First-principles data

Compound  Symmetry  Method  Remark  Mixing energy relative to Mg2Au3Ag4 and Mg2Au3Hg4 in the C2/m structure [meV atom⁻¹]
Mg2Au3Ag3Hg  Cm, monoclinic  PBEsol  doubtful: the cell and its end members may not have kept one structure  -3.810